DFT results

SnZrCu4Te6 [Cm, #8] by DFT-r2SCAN -> calculated density 5.914 g/cm3, average nearest-neighbor distance ⟨d_NN⟩ 2.611 Å, a-axis lattice constant 7.532 Å, lattice parameter b 12.90 Å, unit-cell edge length c 7.516 Å, conventional unit-cell parameter β 108.9 degrees
Hg3PbS2Se2 [Pmm2, #25], Aem2 order by DFT-HSE06 -> calculated density 7.133 g/cm3, average nearest-neighbor distance ⟨d_NN⟩ 2.640 Å, a-axis lattice constant 4.311 Å, lattice parameter b 9.090 Å, unit-cell edge length c 6.125 Å
BaRbCl3 [R-3, #148] by DFT-HSE06 -> calculated density 2.716 g/cm3, average nearest-neighbor distance ⟨d_NN⟩ 3.101 Å, a-axis lattice constant 8.061 Å, unit-cell edge length c 21.45 Å, Ba-site bond length averaged over the 6 nearest neighbours 3.071 Å
LaAuSi [P63mc] by DFT-PBEsol -> calculated density 8.911 g/cm3, average nearest-neighbor distance ⟨d_NN⟩ 2.741 Å, a-axis lattice constant 4.336 Å, unit-cell edge length c 8.333 Å, Si-site bond length averaged over the 3 nearest neighbours 2.506 Å
HfTi2CrC2N2 [Cm, #8], Cm order with 42% unlike pairs by DFT-r2SCAN -> calculated density 7.666 g/cm3, average nearest-neighbor distance ⟨d_NN⟩ 2.119 Å, a-axis lattice constant 10.09 Å, lattice parameter b 3.086 Å, unit-cell edge length c 10.68 Å, conventional unit-cell parameter β 99.73 degrees
BiInSe2 [R3m, #160], R3m order with 55% unlike pairs by DFT-r2SCAN -> calculated density 6.647 g/cm3, average nearest-neighbor distance ⟨d_NN⟩ 2.888 Å, a-axis lattice constant 8.399 Å, unit-cell edge length c 23.64 Å
strontium subnitride [R-3m, #166] by rev-vdW-DF2 -> calculated density 3.621 g/cm3, average nearest-neighbor distance ⟨d_NN⟩ 2.598 Å, a-axis lattice constant 3.819 Å, unit-cell edge length c 20.62 Å, Sr-site bond length averaged over the 3 nearest neighbours 2.598 Å [expt.: density 3.547 g/cm³ (X-ray), a = 3.857, c = 20.696 Å (anti-CdCl2 type, neutron powder diffraction)]
WTiZrHfS8 [P2/m, #10] by r2SCAN+rVV10 -> calculated density 5.146 g/cm3, average nearest-neighbor distance ⟨d_NN⟩ 2.455 Å, a-axis lattice constant 6.038 Å, lattice parameter b 3.473 Å, unit-cell edge length c 11.66 Å, conventional unit-cell parameter β 90.22 degrees
Ag2B [P6_3/mmc, #194] by DFT-r2SCAN -> calculated density 8.800 g/cm3, average nearest-neighbor distance ⟨d_NN⟩ 2.292 Å, a-axis lattice constant 3.061 Å, unit-cell edge length c 10.53 Å, Ag-site bond length averaged over the 3 nearest neighbours 2.292 Å
CuPdPt2Mg4 [R-3m, #166] by DFT-r2SCAN -> calculated density 8.831 g/cm3, average nearest-neighbor distance ⟨d_NN⟩ 2.704 Å, a-axis lattice constant 4.435 Å, unit-cell edge length c 21.77 Å, Cu-site bond length averaged over the 8 nearest neighbours 2.718 Å
InRhPu [P-62m, #189] by DFT-PBEsol (remark: not the ground state) -> calculated density 12.41 g/cm3, average nearest-neighbor distance ⟨d_NN⟩ 2.818 Å, a-axis lattice constant 7.345 Å, unit-cell edge length c 3.968 Å, In-site bond length averaged over the 12 nearest neighbours 3.082 Å
HfSi2O6 [C2, #5] by DFT-r2SCAN -> calculated density 4.009 g/cm3, average nearest-neighbor distance ⟨d_NN⟩ 1.651 Å, a-axis lattice constant 9.809 Å, lattice parameter b 4.863 Å, unit-cell edge length c 5.747 Å, conventional unit-cell parameter β 92.27 degrees
Cd3Hg2Se3Te2 [Cm, #8] by DFT-HSE06 -> calculated density 6.471 g/cm3, average nearest-neighbor distance ⟨d_NN⟩ 2.701 Å, a-axis lattice constant 14.84 Å, lattice parameter b 4.477 Å, unit-cell edge length c 10.94 Å, conventional unit-cell parameter β 119.6 degrees
Sn4GaCd3Sr2 [P-4m2, #115] by DFT-r2SCAN -> calculated density 6.252 g/cm3, average nearest-neighbor distance ⟨d_NN⟩ 3.005 Å, a-axis lattice constant 4.892 Å, unit-cell edge length c 11.73 Å, Cd-site bond distance averaged over the first neighbor shell 2.887 Å
GaIn2PtZr4 [P4mm, #99] by DFT-r2SCAN -> calculated density 8.849 g/cm3, average nearest-neighbor distance ⟨d_NN⟩ 2.982 Å
ZnMg5S4TeSe [Pm, #6] by DFT-r2SCAN -> calculated density 2.987 g/cm3, average nearest-neighbor distance ⟨d_NN⟩ 2.458 Å, a-axis lattice constant 5.754 Å, lattice parameter b 4.084 Å, unit-cell edge length c 12.34 Å, conventional unit-cell parameter β 90.13 degrees
Mn2MgGeO6 [R3, #146] by DFT-r2SCAN (remark: not the ground state) -> calculated density 5.031 g/cm3, average nearest-neighbor distance ⟨d_NN⟩ 1.925 Å, a-axis lattice constant 4.993 Å, unit-cell edge length c 13.89 Å, Ge-site bond length averaged over the 6 nearest neighbours 1.910 Å
CuCaAsF [P4/nmm, #129] by DFT-r2SCAN -> calculated density 5.021 g/cm3, average nearest-neighbor distance ⟨d_NN⟩ 2.383 Å, a-axis lattice constant 3.797 Å, unit-cell edge length c 9.065 Å, Ca-site bond length averaged over the 4 nearest neighbours 2.319 Å
PdGe3P4 [I-42m, #121] by DFT-r2SCAN -> calculated density 4.663 g/cm3, average nearest-neighbor distance ⟨d_NN⟩ 2.325 Å, a-axis lattice constant 5.430 Å, unit-cell edge length c 10.83 Å, Ge-site bond length averaged over the 4 nearest neighbours 2.366 Å
KMnC3N3 [Fm-3m] by DFT-PBEsol -> calculated density 2.337 g/cm3, average nearest-neighbor distance ⟨d_NN⟩ 1.570 Å, a-axis lattice constant 9.927 Å, K-site bond length averaged over the 24 nearest neighbours 3.559 Å
rubidium calcium chloride [P4/mbm, #127] by DFT-HSE06 -> calculated density 2.501 g/cm3, average nearest-neighbor distance ⟨d_NN⟩ 2.863 Å, a-axis lattice constant 7.501 Å, unit-cell edge length c 5.472 Å, Ca-site bond length averaged over the 6 nearest neighbours 2.729 Å
GaAsO3 [R3m, #160] by DFT-HSE06 -> calculated density 5.107 g/cm3, average nearest-neighbor distance ⟨d_NN⟩ 1.819 Å, a-axis lattice constant 5.449 Å, unit-cell edge length c 7.308 Å, Ga-site bond length averaged over the 6 nearest neighbours 2.034 Å
MnGaSi [Pnma] by DFT-HSE06 -> calculated density 7.071 g/cm3, average nearest-neighbor distance ⟨d_NN⟩ 2.432 Å, a-axis lattice constant 6.092 Å, lattice parameter b 3.035 Å, unit-cell edge length c 7.762 Å, Ga-site bond length averaged over the 14 nearest neighbours 2.681 Å
HgCdBe6Se8 [F-43m, #216] by DFT-HSE06 -> calculated density 5.228 g/cm3, average nearest-neighbor distance ⟨d_NN⟩ 2.316 Å, a-axis lattice constant 10.83 Å, Se-site bond distance averaged over the first neighbor shell 2.320 Å
Sc2Co4SnGe [P4/nmm] by DFT-r2SCAN -> calculated density 7.755 g/cm3, average nearest-neighbor distance ⟨d_NN⟩ 2.593 Å, a-axis lattice constant 4.278 Å, unit-cell edge length c 12.09 Å, Co-site bond length averaged over the 12 nearest neighbours 2.742 Å
MoTiS2Te2 [P-6m2, #187] by rev-vdW-DF2 -> calculated density 5.921 g/cm3, average nearest-neighbor distance ⟨d_NN⟩ 2.594 Å, a-axis lattice constant 3.434 Å, unit-cell edge length c 12.72 Å, Ti-site bond length averaged over the 6 nearest neighbours 2.471 Å
Fe6SiGe [P4/mmm], no spin by DFT-PBEsol -> calculated density 8.652 g/cm3, average nearest-neighbor distance ⟨d_NN⟩ 2.433 Å
ZrHf5N2 [C2, #5] by DFT-r2SCAN -> calculated density 12.07 g/cm3, average nearest-neighbor distance ⟨d_NN⟩ 2.232 Å, a-axis lattice constant 9.682 Å, lattice parameter b 5.546 Å, unit-cell edge length c 6.084 Å, conventional unit-cell parameter β 121.6 degrees
HgCd2PbSe4 [Aem2, #39] by DFT-HSE06 -> calculated density 6.212 g/cm3, average nearest-neighbor distance ⟨d_NN⟩ 2.706 Å, a-axis lattice constant 8.977 Å, lattice parameter b 8.989 Å, unit-cell edge length c 12.57 Å
Tl3SO3F3 [R3, #146] by DFT-r2SCAN -> calculated density 5.582 g/cm3, average nearest-neighbor distance ⟨d_NN⟩ 2.050 Å, a-axis lattice constant 6.335 Å, unit-cell edge length c 19.26 Å, S-site bond length averaged over the 6 nearest neighbours 2.404 Å
Mn3FeCo4 [I4/mmm] by DFT-PBEsol (remark: doubtful) -> calculated density 9.085 g/cm3, average nearest-neighbor distance ⟨d_NN⟩ 2.441 Å, a-axis lattice constant 3.482 Å, unit-cell edge length c 13.76 Å, Mn-site bond length averaged over the 12 nearest neighbours 2.454 Å
magnesium scandium sulfide [Fd-3m, #227], +3% uniaxial strain along [001] by DFT-PBEsol -> calculated density 2.703 g/cm3, average nearest-neighbor distance ⟨d_NN⟩ 2.479 Å, minimum first-shell distance around Sc 2.561 Å, distance from Sc to its farthest first-shell neighbor 2.585 Å, average transverse strain -1.212 %